Calculated properties

formula	case	method	mean length of the stretching bonds [Å]
α-cristobalite SiO2(101) with 4.9 single silanols per nm²	band of the Si-O stretch of O bonded to Hf and Si (mixed with the bend of OH bonded to Hf and Si; Hf-O stretch of O bonded to Hf and Si; one mode per cell) at the reacting site before the step O-HfCl(OH)2* + H2O → O-Hf(OH)3* + HCl (earlier: HfCl4 binds at O-H and loses Cl as HCl, then H2O replaces the grafted group's Cl with OH, releasing HCl (twice)), 1.6 nm² cell	rev-vdW-DF2	1.628